First-principles data

| Compound | Symmetry | Method | Remark | Bulk modulus [GPa] |
|---|---|---|---|---|
| Mg6CdO7 | I4/mmm, #139 | PBEsol | - | 155 |
| MgLaAuP2 | P3m1, #156 | PBEsol | - | 85 |
| Y2TiNiCu2Al3 | Amm2, #38 | SevenNet-l3i5 (machine-learned potential) | - | 92 |
| InGa4As5 | R3m, #160 | PET-OMat-S (machine-learned potential) | - | 56 |
| Ba2SnBiO6 | Fm-3m, #225 | MACE-MPA-0 (machine-learned potential) | - | 113 |
| YCu3B2 | P6/mmm | PBEsol | - | 166 |
| BaYO2Cl | P4mm | PBEsol | - | 49 |
| Ru4HfSi3 | Im-3m, #229 | PET-OMAD-S (machine-learned potential) | - | 246 |
| Al5N4P | Imm2, #44 | PET-OMAD-S (machine-learned potential) | - | 160 |
| Ge8S3SeTe4 | R-3m, #166 | PBEsol | - | 62 |
| HfPdCu | I4mm, #107 | PET-MAD-S 1.6 (machine-learned potential) | - | 132 |
| FeGa2Te4 | P-42m, #111 | MACE-MPA-0 (machine-learned potential) | not the ground state | 34 |